We ran DFT (PBEsol) on PbCaZrTiO6 in F-43m, cubic and found that its enthalpy of formation is -2.84 eV per atom.

We ran revPBE+D3 on ordered CuIn0.5Al0.5O2 in P-31m, trigonal (remark: doubtful: it includes the strain energy of another functional's geometry) and found that its enthalpy of formation is -1.50 eV per atom.